We ran r2SCAN+DMFT at 600 K, paramagnetic on TaMoN (P4/nmm, No. 129) and found that its DMFT mass enhancement is 1.00, its largest equal-time local moment along one axis in DMFT is 1.69 μ_B, its largest PM-state long-lived site magnetic moment along one axis calculated with DMFT is 0.10 μ_B and its E_g (DMFT, paramagnetic) is 0.0 eV.
We ran PBEsol+DMFT at 600 K, paramagnetic on 3R-silver nickelate (R-3m, No. 166) and found that its DMFT mass enhancement is 3.48, its electronic specific heat coefficient γ per formula unit from dynamical mean-field theory is 33.2 mJ/(mol K²), its largest equal-time local moment along one axis in DMFT is 1.56 μ_B, its largest PM-state long-lived site magnetic moment along one axis calculated with DMFT is 1.12 μ_B and its E_g (DMFT, paramagnetic) is 0.0 eV.